Computed values

BaAg2GeS4 [I222]
functional: DFT (r2SCAN)
mean Ag on-site force constant: 53 N/m
mean Ba on-site force constant: 57 N/m
mean Ge on-site force constant: 257 N/m
mean S on-site force constant: 121 N/m

Cr1 Mo1 O6 Sr2 [No. 12]
functional: r2SCAN+U
mean Sr on-site force constant: 98 N/m
mean Cr on-site force constant: 349 N/m
mean Mo on-site force constant: 527 N/m
mean O on-site force constant: 196 N/m